HfO2 in Pca21, F on O's site next to Zr on Hf's site, charge 0, spin 1/2, on the O site with 3 Hf at a mean 2.10 Å, about C1 symmetry, nucleus: Hf with 7 O at 2.06 to 2.25 Å, 3.22 Å from the atom with the most spin; r2SCAN on HSE06 geometries (remark: the electron may be partly the host's own); spin-up minus spin-down electron count in the atom's Voronoi cell 0.106 electrons
4H-SiC in P63mc, B on Si's site next to Ga on Si's site, 4H polytype, charge -1, spin 1/2, on the hexagonal site of Si and the hexagonal site of Si, about C1 symmetry, nucleus: Si with 4 C at 1.89 to 1.90 Å, 1.89 Å from the atom with the most spin; HSE06; spin-up minus spin-down electron count in the atom's Voronoi cell 0.007 electrons; net s-electron spin within the atom's projector augmented-wave sphere -0.003 electrons; net p-electron spin within the atom's projector augmented-wave sphere -0.002 electrons; d-orbital spin population in the atom's PAW sphere 0.009 electrons